DFT results

- 1.5×10²¹ cm⁻³ Te-doped Si3Ge (P-4m2 host, Ge-site dopant fraction 12.5%), ordered alloy, neutral dopants in a periodic supercell, undoped r2SCAN lattice parameters, without SOC: TASK on r²SCAN geometries (remark: the same calculation in HSE06 missed its lab check) calculated doping-induced band gap change between the host-like band edges -0.460 eV
- As-doped 3C-SiC (F-43m) with 3.7% of the Si sites substituted (1.8×10²¹ cm⁻³), regularly spaced neutral dopants, constrained to the pristine r2SCAN cell, no SO coupling: r2SCAN (remark: the same calculation in HSE06 missed its lab check) calculated doping-induced band gap change between the host-like band edges -0.013 eV